Computed values

SrNb2O6 (C2/c) by r2SCAN meta-GGA → high-frequency dielectric constant ε∞ (r2SCAN) 4.61